Calculated properties

Ba2Sc2S5 (Ima2) was studied in BLYP, where its electron band mass equals 0.42 m_0.